DFT results

ScPt(110) (Pm-3m) deposited on MoTe₂(0001) (P6₃/mmc), coincidence cell 2; r2SCAN+rVV10 with HSE06 band edges (remark: this method failed a lab check: a barrier's change between two metals on one substrate); electron injection barrier 0.295 eV; hole injection barrier 0.913 eV
Pt(110) (Fm-3m) deposited on Sr₂Ta₂O₇(010) (Cmcm); r2SCAN+rVV10 with HSE06 band edges (remark: this method failed a lab check: a barrier's change between two metals on one substrate); electron injection barrier 0.505 eV; hole injection barrier 3.85 eV
FeAl₃Si₂(001) (Pbcn) deposited on Cu₂CdGeSe₄(001) (I-42m); r2SCAN+rVV10 with HSE06 band edges (remark: this method failed a lab check: a barrier's change between two metals on one substrate); electron injection barrier -0.539 eV; hole injection barrier 1.37 eV
NbIr₃(100) (Pm-3m) deposited on SrHBr(001) (P4/nmm); r2SCAN+rVV10 with HSE06 band edges (remark: this method failed a lab check: a barrier's change between two metals on one substrate); electron injection barrier 2.04 eV; hole injection barrier 2.74 eV